| Formula | Method | Remark | Result |
|---|---|---|---|
| Cu2SiS3(010) deposited on cesium tellurium chloride (110) | r²SCAN+rVV10 | - | interfacial work of separation 0.300 J m⁻²; shortest nearest-neighbour distance across the interface 2.25 angstrom; interface dipole potential 1.29 eV |
| Cmcm HfTe5(010) on Pnma IrGe(101) | r²SCAN+rVV10 | - | interfacial work of separation 0.924 J m⁻²; shortest nearest-neighbour distance across the interface 2.57 angstrom; contact potential V_c -0.159 eV |
| I4/mcm CoSn2(110) on P6/mmm La10Si8O3(10-10) | r²SCAN+rVV10 | - | interfacial work of separation 2.47 J m⁻²; shortest nearest-neighbour distance across the interface 2.34 angstrom; contact potential V_c 1.43 eV |
| CaIn2P2(0001) deposited on barium trisulfide (101) | r²SCAN+rVV10 | - | interfacial work of separation 1.06 J m⁻²; shortest nearest-neighbour distance across the interface 2.52 angstrom; interface dipole potential 1.40 eV |
| zinc telluride (110) deposited on silver oxide (110) | r²SCAN+rVV10 | - | interfacial work of separation 0.873 J m⁻²; shortest nearest-neighbour distance across the interface 1.88 angstrom; interface dipole potential 0.302 eV |
| vanadium aluminum carbide (0001) deposited on BaMg2Sb2(0001) | r²SCAN+rVV10 | this method failed a lab check: work of separation | interfacial work of separation 2.48 J m⁻² |
| magnesium fluoride (100) deposited on lanthanum phosphide (100) | r²SCAN+rVV10 | - | interfacial work of separation 0.451 J m⁻²; shortest nearest-neighbour distance across the interface 2.56 angstrom; interface dipole potential 0.324 eV |
| rhenium(10-11) deposited on Sr2Sn(100) | r²SCAN+rVV10 | this method failed a lab check: work of separation | interfacial work of separation 1.85 J m⁻² |
| nickel monosilicide (001) deposited on tetraindium triselenide (010) | r²SCAN+rVV10 | this method failed a lab check: work of separation | interfacial work of separation 0.706 J m⁻² |
| Zr5Si3(0001) deposited on gold(111) | r²SCAN+rVV10 | - | interfacial work of separation 3.41 J m⁻²; shortest nearest-neighbour distance across the interface 2.51 angstrom; contact potential V_c -2.51 eV |
| indium monoselenide (0001) (P6_3/mmc) deposited on SrIn2P2(0001), fit 2 | r²SCAN+rVV10 | - | interfacial work of separation 0.501 J m⁻²; shortest nearest-neighbour distance across the interface 2.76 angstrom; interface dipole potential 0.576 eV |
| potassium chloride (100) deposited on SrMg2N2(0001) | r²SCAN+rVV10 | - | interfacial work of separation 0.270 J m⁻²; shortest nearest-neighbour distance across the interface 2.72 angstrom; interface dipole potential -1.20 eV |
| Pm-3m TiRu(111) on Fm-3m Cu(111) | r²SCAN+rVV10 | - | interfacial work of separation 3.64 J m⁻²; shortest nearest-neighbour distance across the interface 2.49 angstrom; contact potential V_c -0.691 eV |
| I4/mmm Sr4P2O(110) on I-42d CuGaSe2(101) | r²SCAN+rVV10 | - | interfacial work of separation 1.03 J m⁻²; shortest nearest-neighbour distance across the interface 2.10 angstrom; interface dipole potential -2.15 eV |
| tantalum iridium telluride (001) deposited on copper(100) | r²SCAN+rVV10 | - | interfacial work of separation 1.09 J m⁻²; shortest nearest-neighbour distance across the interface 2.48 angstrom; contact potential V_c -0.0465 eV |
| dysprosium oxytelluride (101) deposited on molybdenum diselenide (0001) | r²SCAN+rVV10 | - | interfacial work of separation 0.529 J m⁻²; shortest nearest-neighbour distance across the interface 3.05 angstrom; interface dipole potential -1.35 eV |
| silicon disulfide (010) deposited on barium zinc fluoride (010) | r²SCAN+rVV10 | - | interfacial work of separation 0.205 J m⁻²; shortest nearest-neighbour distance across the interface 2.97 angstrom; interface dipole potential -0.151 eV |
| Fm-3m NdS(100) on Pm-3m PrCd(100) | r²SCAN+rVV10 | - | interfacial work of separation 1.16 J m⁻²; shortest nearest-neighbour distance across the interface 2.83 angstrom; contact potential V_c -0.484 eV |
| Fm-3m LiI(111) on P63/mmc Li3P(0001) | r²SCAN+rVV10 | - | interfacial work of separation 0.673 J m⁻²; shortest nearest-neighbour distance across the interface 2.40 angstrom; interface dipole potential -0.421 eV |
| strontium disulfide (112) deposited on SrCuAs(10-12) | r²SCAN+rVV10 | - | interfacial work of separation 1.19 J m⁻²; shortest nearest-neighbour distance across the interface 2.21 angstrom; interface dipole potential -0.235 eV |
| Na(110) on N-ended Ta2N(−12−11) (ε-Fe2N structure) | r²SCAN+rVV10 | - | interfacial work of separation 1.07 J m⁻²; work of adhesion (capped at twice the metal surface energy) 0.526 J m⁻²; Young–Dupré contact angle 0 degrees; equilibrium interface separation d_eq 1.73 angstrom |
| antimony trisulfide (100) deposited on aluminum phosphide (110) | r²SCAN+rVV10 | - | interfacial work of separation 0.464 J m⁻²; shortest nearest-neighbour distance across the interface 2.38 angstrom; interface dipole potential -0.724 eV |
| P4/mmm NbIr(101) on P63/mmc Mg(0001) | r²SCAN+rVV10 | - | interfacial work of separation 2.48 J m⁻²; shortest nearest-neighbour distance across the interface 2.57 angstrom; contact potential V_c 0.503 eV |
| Ba4Ta2O9(0001) deposited on barium orthotitanate (010) | r²SCAN+rVV10 | - | interfacial work of separation 1.56 J m⁻²; shortest nearest-neighbour distance across the interface 2.55 angstrom; interface dipole potential -0.539 eV |